Formula, Symmetry, Functional, Remark, ΔEf [eV atom⁻¹]
NbWS4, "Cm, no. 8", DFT (LDA), doubtful: it includes the strain energy of another functional's geometry, -1.13